| formula | space group | theory | remark | electron effective mass [mₑ] |
|---|---|---|---|---|
| SrCaMgPSb | Cmc21 | DFT (r2SCAN) | - | 0.34 |
| ordered Cd0.2Zn0.8Te | Cm | SCAN+rVV10 | - | 0.09 |
| ordered Al0.5Ga0.5Te | Cm | HSE06+D3(BJ) | doubtful | 0.25 |
| SbTeBr | P3m1 | DFT (LDA) | - | 0.16 |